DFT results

Calculations on interstitial N in anatase TiO2 (I41/amd) (in the lowest form on its migration path) with DFT-r2SCAN (remark: not checked against measurements) yield a lowest principal value of the elastic dipole (positive if it expands the crystal) (charge +3, Fermi level at the valence band top) of 15.1 eV, a middle principal value of the elastic dipole (positive if it expands the crystal) (charge +3, Fermi level at the valence band top) of 17.1 eV and a highest principal value of the elastic dipole (positive if it expands the crystal) (charge +3, Fermi level at the valence band top) of 19.9 eV.
Calculations on Au in an interstitial position in AlN (aluminum nitride) (most stable configuration on the diffusion path) with DFT-PBEsol (remark: not checked against measurements) yield a lowest principal value of the elastic dipole (positive if it expands the crystal) (charge +1, Fermi level at the valence band top) of 15.5 eV, a middle principal value of the elastic dipole (positive if it expands the crystal) (charge +1, Fermi level at the valence band top) of 18.9 eV and a highest principal value of the elastic dipole (positive if it expands the crystal) (charge +1, Fermi level at the valence band top) of 37.5 eV.
With DFT-PBEsol, we obtain for an Au dopant on an Al site in theta-copper dialuminide (I4/mcm) (remark: not checked against measurements) a lowest principal value of the elastic dipole (positive if it expands the crystal) of -2.1 eV, a middle principal value of the elastic dipole (positive if it expands the crystal) of 0.4 eV and a highest principal value of the elastic dipole (positive if it expands the crystal) of 3.0 eV.
Calculations on the As–vacancy complex (As_Si–V_Si) in 4H-silicon carbide (P6_3mc) (most stable configuration on the diffusion path) with DFT-PBEsol (remark: a rival form or path lies close; not checked against measurements) yield a lowest principal value of the elastic dipole (positive if it expands the crystal) (charge +1, Fermi level at the valence band top) of -26.5 eV, a middle principal value of the elastic dipole (positive if it expands the crystal) (charge +1, Fermi level at the valence band top) of -2.4 eV and a highest principal value of the elastic dipole (positive if it expands the crystal) (charge +1, Fermi level at the valence band top) of 1.2 eV.
Calculations on the C–H complex (C_i–H_i) in Si (silicon) (ground-state configuration in each charge state) with DD-r2SCAN yield a lowest principal value of the elastic dipole (positive if it expands the crystal) (charge 0) of -3.8 eV, a middle principal value of the elastic dipole (positive if it expands the crystal) (charge 0) of 5.6 eV and a highest principal value of the elastic dipole (positive if it expands the crystal) (charge 0) of 15.7 eV.
Calculations on Ga on Al's site in L12 Al3Sc (Pm-3m) with DFT-r2SCAN (remark: not checked against measurements) yield a lowest principal value of the elastic dipole (positive if it expands the crystal) of -0.6 eV, a middle principal value of the elastic dipole (positive if it expands the crystal) of -0.6 eV and a highest principal value of the elastic dipole (positive if it expands the crystal) of -0.3 eV.
With DD-r2SCAN, we obtain for the F–N complex (F_O–N_O) in InGaZnO4 (IGZO) (P2/m) (ordered cation sublattice, most stable configuration taken separately for each charge state) (remark: the pair may not be bound; the supercell may bias an open shell's anisotropy; not checked against measurements) a lowest principal value of the elastic dipole (positive if it expands the crystal) (charge +3, Fermi level at the valence band top) of 9.2 eV, a middle principal value of the elastic dipole (positive if it expands the crystal) (charge +3, Fermi level at the valence band top) of 15.9 eV and a highest principal value of the elastic dipole (positive if it expands the crystal) (charge +3, Fermi level at the valence band top) of 31.4 eV.
With DFT-r2SCAN, we obtain for the H–N complex (H_i–N_i) in GaN (gallium nitride) (ground-state configuration in each charge state) (remark: the pair may not be bound; not checked against measurements) a lowest principal value of the elastic dipole (positive if it expands the crystal) (charge +2, Fermi level at the valence band top) of 14.0 eV, a middle principal value of the elastic dipole (positive if it expands the crystal) (charge +2, Fermi level at the valence band top) of 17.7 eV and a highest principal value of the elastic dipole (positive if it expands the crystal) (charge +2, Fermi level at the valence band top) of 27.5 eV.
Calculations on H in an interstitial position in rhombohedral lanthanum aluminate (most stable configuration on the diffusion path) with DFT-r2SCAN (remark: rough, as the host's stress is far from linear; a rival form or path lies close; not checked against measurements) yield a lowest principal value of the elastic dipole (positive if it expands the crystal) (charge +1, Fermi level at the valence band top) of 1.0 eV, a middle principal value of the elastic dipole (positive if it expands the crystal) (charge +1, Fermi level at the valence band top) of 3.2 eV and a highest principal value of the elastic dipole (positive if it expands the crystal) (charge +1, Fermi level at the valence band top) of 11.2 eV.
Calculations on the Si–H complex (Si_N–H_i) in beta-silicon nitride (ground-state configuration in each charge state) with DFT-HSE06 (remark: the pair may not be bound; not checked against measurements) yield a lowest principal value of the elastic dipole (positive if it expands the crystal) (charge -2, Fermi level at the valence band top) of -0.1 eV, a middle principal value of the elastic dipole (positive if it expands the crystal) (charge -2, Fermi level at the valence band top) of 29.1 eV and a highest principal value of the elastic dipole (positive if it expands the crystal) (charge -2, Fermi level at the valence band top) of 30.3 eV.
Calculations on Al on Hf's site next to N on O's site in HfO2 (Pca21) (in its lowest form at each charge) with DFT-HSE06 (remark: the supercell may bias an open shell's anisotropy; not checked against measurements) yield a lowest principal value of the elastic dipole (positive if it expands the crystal) (charge +3, Fermi level at the valence band top) of -0.2 eV, a middle principal value of the elastic dipole (positive if it expands the crystal) (charge +3, Fermi level at the valence band top) of 2.9 eV and a highest principal value of the elastic dipole (positive if it expands the crystal) (charge +3, Fermi level at the valence band top) of 8.0 eV.
Calculations on an Ag dopant on an Al site in sapphire (alumina) (ground-state configuration in each charge state) with DFT-HSE06 (remark: the supercell may bias an open shell's anisotropy; not checked against measurements) yield a lowest principal value of the elastic dipole (positive if it expands the crystal) (charge -1, Fermi level at the valence band top) of 11.1 eV, a middle principal value of the elastic dipole (positive if it expands the crystal) (charge -1, Fermi level at the valence band top) of 20.7 eV and a highest principal value of the elastic dipole (positive if it expands the crystal) (charge -1, Fermi level at the valence band top) of 25.8 eV.
Calculations on interstitial N in β-Ga2O3 (C2/m) (in its lowest form at each charge) with DFT-r2SCAN (remark: the supercell may bias an open shell's anisotropy; not checked against measurements) yield a lowest principal value of the elastic dipole (positive if it expands the crystal) (charge 0) of 6.7 eV, a middle principal value of the elastic dipole (positive if it expands the crystal) (charge 0) of 11.2 eV and a highest principal value of the elastic dipole (positive if it expands the crystal) (charge 0) of 19.1 eV.
Calculations on Al on In's site next to C on O's site in bixbyite In2O3 (Ia-3) (in its lowest form at each charge) with DFT-HSE06 (remark: not checked against measurements) yield a lowest principal value of the elastic dipole (positive if it expands the crystal) (charge +2, Fermi level at the valence band top) of 2.8 eV, a middle principal value of the elastic dipole (positive if it expands the crystal) (charge +2, Fermi level at the valence band top) of 10.4 eV and a highest principal value of the elastic dipole (positive if it expands the crystal) (charge +2, Fermi level at the valence band top) of 19.3 eV.
Calculations on interstitial Ir in alpha-quartz SiO2 (P3221) (in its lowest form at each charge) with DFT-HSE06 (remark: the supercell may bias an open shell's anisotropy; not checked against measurements) yield a lowest principal value of the elastic dipole (positive if it expands the crystal) (charge 0) of -1.3 eV, a middle principal value of the elastic dipole (positive if it expands the crystal) (charge 0) of 2.8 eV and a highest principal value of the elastic dipole (positive if it expands the crystal) (charge 0) of 17.8 eV.
Calculations on the F–H complex (F_O–H_i) in hexagonal germanium dioxide (ground-state configuration in each charge state) with DD-r2SCAN (remark: not checked against measurements) yield a lowest principal value of the elastic dipole (positive if it expands the crystal) (charge 0) of -1.9 eV, a middle principal value of the elastic dipole (positive if it expands the crystal) (charge 0) of 2.4 eV and a highest principal value of the elastic dipole (positive if it expands the crystal) (charge 0) of 10.6 eV.
With DFT-HSE06, we obtain for H in an interstitial position in cassiterite (tin dioxide) (ground-state configuration in each charge state) (remark: not checked against measurements) a lowest principal value of the elastic dipole (positive if it expands the crystal) (charge +1, Fermi level at the valence band top) of -2.8 eV, a middle principal value of the elastic dipole (positive if it expands the crystal) (charge +1, Fermi level at the valence band top) of 2.9 eV and a highest principal value of the elastic dipole (positive if it expands the crystal) (charge +1, Fermi level at the valence band top) of 8.1 eV.
Calculations on the vacancy–H complex (V_O–H_i) in A-lanthanum oxide (ground-state configuration in each charge state) with DFT-r2SCAN (remark: the supercell may bias an open shell's anisotropy; not checked against measurements) yield a lowest principal value of the elastic dipole (positive if it expands the crystal) (charge -3, Fermi level at the valence band top) of 3.7 eV, a middle principal value of the elastic dipole (positive if it expands the crystal) (charge -3, Fermi level at the valence band top) of 13.6 eV and a highest principal value of the elastic dipole (positive if it expands the crystal) (charge -3, Fermi level at the valence band top) of 13.6 eV.
Calculations on N on O's site next to a vacancy of O in cubic Sc2O3 (Ia-3) (in the lowest form on its migration path) with DFT-HSE06 (remark: a rival form or path lies close; not checked against measurements) yield a lowest principal value of the elastic dipole (positive if it expands the crystal) (charge +1, Fermi level at the valence band top) of 0.1 eV, a middle principal value of the elastic dipole (positive if it expands the crystal) (charge +1, Fermi level at the valence band top) of 6.0 eV and a highest principal value of the elastic dipole (positive if it expands the crystal) (charge +1, Fermi level at the valence band top) of 6.8 eV.
With DD-r2SCAN, we obtain for the F–W complex (F_O–W_Hf) in ordered Hf0.5Zr0.5O2 (Pc) (chemically ordered alloy, most stable configuration at every charge state) (remark: the supercell may bias an open shell's anisotropy; not checked against measurements) a lowest principal value of the elastic dipole (positive if it expands the crystal) (charge -1, Fermi level at the valence band top) of 3.0 eV, a middle principal value of the elastic dipole (positive if it expands the crystal) (charge -1, Fermi level at the valence band top) of 7.6 eV and a highest principal value of the elastic dipole (positive if it expands the crystal) (charge -1, Fermi level at the valence band top) of 11.3 eV.
Calculations on Si in an interstitial position in ZnO (zinc oxide) (most stable configuration on the diffusion path) with DFT-PBEsol (remark: a rival form or path lies close; not checked against measurements) yield a lowest principal value of the elastic dipole (positive if it expands the crystal) (charge +4, Fermi level at the valence band top) of 15.8 eV, a middle principal value of the elastic dipole (positive if it expands the crystal) (charge +4, Fermi level at the valence band top) of 20.4 eV and a highest principal value of the elastic dipole (positive if it expands the crystal) (charge +4, Fermi level at the valence band top) of 22.8 eV.
Calculations on a Bi dopant on a Hf site in hafnon (hafnium silicate) (ground-state configuration in each charge state) with DD-r2SCAN (remark: the supercell may bias an open shell's anisotropy; not checked against measurements) yield a lowest principal value of the elastic dipole (positive if it expands the crystal) (charge 0) of 10.9 eV, a middle principal value of the elastic dipole (positive if it expands the crystal) (charge 0) of 10.9 eV and a highest principal value of the elastic dipole (positive if it expands the crystal) (charge 0) of 12.9 eV.
Calculations on the Ta–vacancy complex (Ta_Zr–V_Zr) in B1 zirconium nitride (most stable configuration on the diffusion path) with DFT-r2SCAN (remark: a rival form or path lies close; not checked against measurements) yield a lowest principal value of the elastic dipole (positive if it expands the crystal) of -10.6 eV, a middle principal value of the elastic dipole (positive if it expands the crystal) of -10.6 eV and a highest principal value of the elastic dipole (positive if it expands the crystal) of -10.1 eV.
With DFT-r2SCAN, we obtain for a P dopant on an O site in MgO (magnesium oxide) (ground-state configuration in each charge state) (remark: the supercell may bias an open shell's anisotropy; not checked against measurements) a lowest principal value of the elastic dipole (positive if it expands the crystal) (charge 0) of 16.3 eV, a middle principal value of the elastic dipole (positive if it expands the crystal) (charge 0) of 24.4 eV and a highest principal value of the elastic dipole (positive if it expands the crystal) (charge 0) of 24.4 eV.
With DFT-PBEsol, we obtain for the Pt–vacancy complex (Pt_Ti–V_Ti) in C54 titanium disilicide (Fddd) (most stable configuration on the diffusion path) (remark: a rival form or path lies close; not checked against measurements) a lowest principal value of the elastic dipole (positive if it expands the crystal) of -9.6 eV, a middle principal value of the elastic dipole (positive if it expands the crystal) of -5.7 eV and a highest principal value of the elastic dipole (positive if it expands the crystal) of -1.0 eV.
With DFT-HSE06, we obtain for the vacancy–vacancy complex (V_Cu–V_Cu) in cuprite (cuprous oxide) (ground-state configuration in each charge state) (remark: the supercell may bias an open shell's anisotropy; not checked against measurements) a lowest principal value of the elastic dipole (positive if it expands the crystal) (charge 0) of -10.9 eV, a middle principal value of the elastic dipole (positive if it expands the crystal) (charge 0) of -9.3 eV and a highest principal value of the elastic dipole (positive if it expands the crystal) (charge 0) of -8.7 eV.
With DD-r2SCAN, we obtain for the vacancy–H complex (V_S–H_i) in zincblende zinc sulfide (F-43m) (ground-state configuration in each charge state) (remark: the pair may not be bound; not checked against measurements) a lowest principal value of the elastic dipole (positive if it expands the crystal) (charge +3, Fermi level at the valence band top) of 17.0 eV, a middle principal value of the elastic dipole (positive if it expands the crystal) (charge +3, Fermi level at the valence band top) of 18.6 eV and a highest principal value of the elastic dipole (positive if it expands the crystal) (charge +3, Fermi level at the valence band top) of 19.2 eV.